Compound & Method & Remark & Calculated Tauc gap [eV] & Refractive index at 633 nm \\
\hline
amorphous SiO$_{2}$-Y$_{2}$O$_{3}$-Al$_{2}$O$_{3}$-TiO$_{2}$ (14.2 mol% TiO$_{2}$, 10.1 mol% Y$_{2}$O$_{3}$ and 8.3 mol% Al$_{2}$O$_{3}$, balance SiO$_{2}$) & r2SCAN with HSE06's shift & a learned potential made the glass & 4.79 & 1.660 \\